{"compound": "A-type yttrium sesquioxide", "method": "HSE06 hybrid DFT", "electron band mass [m0]": 0.75}
{"compound": "trigonal AlGaP2", "space_group": "P3m1", "system": "biaxially strained by -1% in the (0001) plane", "method": "DFT (PBEsol)", "electron band mass [m0]": 0.27}
{"compound": "BeCd3S4", "space_group": "I-42m", "system": "+2% uniaxial strain along [110], other dimensions held", "method": "TASK", "electron band mass [m0]": 0.25}
{"compound": "monoclinic Sn5Se2I6", "space_group": "C2/m", "method": "rev-vdW-DF2", "electron band mass [m0]": 0.45}
{"compound": "triclinic C10H10FeN4O10", "space_group": "P-1", "system": "under an applied pressure of 3 GPa", "method": "r2SCAN meta-GGA", "electron band mass [m0]": 2.66}
{"compound": "CuGaSi2O6", "space_group": "R3", "method": "rSCAN", "electron band mass [m0]": 0.37}
{"compound": "tetragonal TaAuF6", "space_group": "P42/mcm", "method": "SG4", "electron band mass [m0]": 0.69}
{"compound": "K2PbI4", "space_group": "Imma", "method": "HSE06 hybrid DFT", "electron band mass [m0]": 0.24}
{"compound": "CsRb2Ag3As2", "space_group": "R-3m", "system": "-4.5% biaxial strain in the (0001) plane", "method": "HSE06 hybrid DFT", "electron band mass [m0]": 0.28}
{"compound": "Ca3GeO5", "space_group": "P-43m", "system": "-1% biaxial strain in the (001) plane", "method": "DFT (PBEsol)", "electron band mass [m0]": 0.42}
{"compound": "monoclinic ZrHfMg2N4", "space_group": "P2/m", "method": "DFT (PBEsol)", "remark": "doubtful", "electron band mass [m0]": 0.33}
{"compound": "monoclinic C11H7N", "space_group": "P21", "system": "(001)-plane biaxial strain: +2.25%, cell clamped out of plane", "method": "rVV10", "electron band mass [m0]": 3.41}
{"compound": "monoclinic LaK2SbTe3S", "space_group": "Pm", "method": "DFT (PBEsol)", "remark": "doubtful", "electron band mass [m0]": 0.23}
{"compound": "orthorhombic strontium hafnium oxide", "space_group": "Cmcm", "method": "r2SCAN meta-GGA", "electron band mass [m0]": 0.58}
{"compound": "monoclinic BaTeP2O8", "space_group": "C2/m", "method": "r2SCAN meta-GGA", "electron band mass [m0]": 1.46}
{"compound": "TeSeO4", "space_group": "Ima2", "system": "-4.5% biaxial strain in the (100) plane", "method": "DFT (PBEsol)", "electron band mass [m0]": 0.40}
{"compound": "triclinic ZrICl", "space_group": "P-1", "method": "rVV10", "electron band mass [m0]": 0.60}
{"compound": "Sn2Mg2SSe3", "space_group": "P3m1", "method": "DFT (PBEsol)", "electron band mass [m0]": 0.43}
{"compound": "triclinic GaAl5N5As", "space_group": "P1", "system": "biaxially strained by -2.4% in the (001) plane", "method": "r2SCAN meta-GGA", "electron band mass [m0]": 0.28}
{"compound": "orthorhombic calcium manganese oxide", "space_group": "Cmcm", "method": "r2SCAN meta-GGA", "electron band mass [m0]": 1.46}
{"compound": "beta-divanadium pentoxide", "system": "biaxially strained by +2% in the (001) plane", "method": "LDA (VWN)", "remark": "doubtful", "electron band mass [m0]": 1.10}
{"compound": "cubic NiFr2F6", "space_group": "Fm-3m", "method": "r2SCAN meta-GGA", "electron band mass [m0]": 5.57}
{"compound": "MgZn3STe3", "space_group": "R3m", "method": "DFT-LDA", "electron band mass [m0]": 0.14}
{"compound": "orthorhombic elemental chlorine", "space_group": "Pbca", "system": "under an applied pressure of 6 GPa", "method": "r2SCAN-L", "electron band mass [m0]": 1.07}